Crystal, Case, Theory, Remark, min E_seg vs. substitutional solute in bulk Cu (E_seg < 0: segregation favored) [eV]
La at the Σ3 (111)[1-10] symmetric tilt grain boundary in fcc Cu, one solute atom per 0.66 nm², r2SCAN, this method missed its lab check, 0.16